Task: estimate the DFT-PBEsol result for a neutral Ca vacancy in KCaCl3 [Cmcm] (30-atom cell).
Answer: total magnetic moment per cell 2 μB

Q: What does DFT (r2SCAN) give for a sheet of ZrReS4?
A: The workfunction is 5.82 eV.

Q: What does hybrid DFT (HSE06) give for Sc2PSb [P4/mmm]?
A: The density of electronic states g(E) within roughly 0.4 eV on either side of the Fermi level is 0.098 states/eV per atom.

Task: estimate the hybrid DFT (HSE06) result for the (101) surface of Co$_{3}$Si [I4/mcm, No. 140] (8.0 Å slab) (remark: doubtful: it includes the strain energy of another functional's geometry).
Answer: E$_{surf}$ 1.37 J m-2

Task: estimate the AM05 result for B-divanadium pentoxide [C2/c, No. 15].
Answer: calculated electronic band gap 1.29 eV
Experimentally, V2O5 (Pmmn) has a band gap of 2.3 eV.

Task: estimate the GAM result for the (001) surface of K2TeBr4I2 [C2/m] (6.4 Å film).
Answer: E$_{vac}$ − E$_{VBM}$ 5.89 eV

Task: estimate the HSE12s result for Ti (titanium) [R-3m, No. 166].
Answer: calculated electronic band gap 0.00 eV
When Ti (hexagonal) is measured, the band gap is 0 eV (a metal, no gap).

Task: estimate the DFT-PBEsol result for a neutral vacant tin site (VSn) (site 4 of 8) in Au$_{3}$Cu$_{4}$InSn$_{8}$ [P3m1, No. 156] (48-atom simulation cell).
Answer: density of electronic states g(E) within roughly 0.4 eV on either side of the Fermi level 0.408 states/eV per atom

Task: estimate the r2SCAN+SOC result for TiMo$_{2}$Si$_{2}$C$_{5}$ [R3m, No. 160].
Answer: density of electronic states g(E) within roughly 0.4 eV on either side of the Fermi level 0.366 states/eV per atom

Q: What does DFT (r2SCAN) give for the (110) surface of HfCrFeAl [F-43m] (8.6 Å film) (remark: doubtful)?
A: The E$_{surf}$ is 2.26 J m-2.

Q: What does hybrid DFT (HSE06) give for substitutional zinc on the carbon site (ZnC) in CN [Pnnm, No. 58] (sublattice concentration 1/16)?
A: The calculated widest band gap in the vicinity of the Fermi level is 2.561 eV and the calculated energy gap between occupied and unoccupied states is 2.561 eV.

Q: What does vdW-DF-cx give for the (10-10) surface of BaIrGa$_{2}$ [P6$_{3}$/mmc, No. 194] (11.1 Å slab)?
A: The density of electronic states g(E) within roughly 0.2 eV on either side of the Fermi level is 0.791 states/eV per atom.

Q: What does DFT (r2SCAN) give for a neutral Zn-on-Y antisite in Mg3Y3AgZn2 [P31m] (27-atom cell, from the pure elements)?
A: The energy of formation is 1.71 eV.

Q: What does DFT-PBEsol give for a (110) film of Ru2AuAl3 (about 11 Å thick (on the ordered crystal's own axes), with Ga for the outermost Al)?
A: The calculated electronic band gap is 0.00 eV.

Task: estimate the r2SCAN+D3(BJ)-ATM result for substitutional fluorine on the oxygen site (FO) (site 1 of 3) in IrS$_{2}$O$_{8}$ [C2/m, No. 12] (sublattice concentration 1/24).
Answer: total magnetic moment per cell 2 μB and highest spin magnetic moment among all atomic sites 0.421 μB

Task: estimate the DFT (r2SCAN) result for RbTiSe$_{2}$ [C2/c, No. 15].
Answer: magnetic moment 0.25 μB per atom